| compound | space group | functional | net magnetization [μ_B/atom] |
|---|---|---|---|
| Gd₅As₂O₁₀I | #12 | DFT-r2SCAN | 0.00 |
| NiPd₄Cu | #123 | DFT-r2SCAN | 0.31 |